crystal & space group & functional & effective mass of electrons [m0] \\
\hline
Al4TiGeO10 & Amm2 & r²SCAN & 4.24 \\
CsLi2AsBr6 & R-3 & r²SCAN+SOC & 1.25 \\